Calculated properties

trigonal CeO6Ti2 [No. 162], (11-20) surface, 10.1 Å film / r²SCAN / surface energy 1.09 J/m^2
hexagonal In3Pd2Sc3 [No. 189], (10-10) surface, 6.4 Å film / PBEsol / surface energy 1.60 J/m^2
SrLaAu3 [Cmcm], (110) surface, 7.9 Å film / PET-MAD-S 1.6 (machine-learned potential) / surface energy 0.91 J/m^2
ScAlGe [Cmcm], (100) surface, 5.9 Å film / PBEsol / surface energy 1.41 J/m^2
tetragonal Cd4HgO5 [No. 87], (001) surface, 9.4 Å film / PBEsol+D3(BJ) (remark: doubtful: it includes the strain energy of another functional's geometry) / surface energy 1.19 J/m^2
orthorhombic Ni3V [No. 59], (100) surface, 6.1 Å film / HSE06 (remark: doubtful: it includes the strain energy of another functional's geometry) / surface energy 2.31 J/m^2
tetragonal AgInZr2 [No. 123], (110) surface, 8.8 Å film / r²SCAN / surface energy 1.49 J/m^2
trigonal Mg6PdRh2 [No. 164], (0001) surface, 16.9 Å film / r²SCAN / surface energy 1.10 J/m^2
monoclinic GeRhSc2Si [No. 12], (010) surface, 8.0 Å film / r2SCAN+SOC (remark: doubtful: it includes the strain energy of another functional's geometry) / surface energy 2.01 J/m^2
rhombohedral CCr2Pd2 [No. 166], (10-11) surface, 7.2 Å film / HSE06 (remark: doubtful: it includes the strain energy of another functional's geometry) / surface energy 0.21 J/m^2
tetragonal sodium thioantimonate [No. 114], (100) surface, 10.6 Å film / LDA (remark: doubtful: it includes the strain energy of another functional's geometry) / surface energy 0.40 J/m^2
tetragonal FePd3 [No. 139], (100) surface, 3.8 Å film / PBEsol / surface energy 1.93 J/m^2